Computed values

Task: estimate the SevenNet-0 (machine-learned potential) result for the Sc4RhPd2Ag (10-10) surface in #166 (6.7 Å film).
Answer: γ_surf 1.07 J/m2